Computed values

Calculations on MoSe$_{2}$ [Pa$\bar{3}$] with HSE06 hybrid DFT yield a theoretical energy gap of 0.00 eV. In experiments on MoSe2 (P63/mmc), the band gap is 1.1 eV (n-type).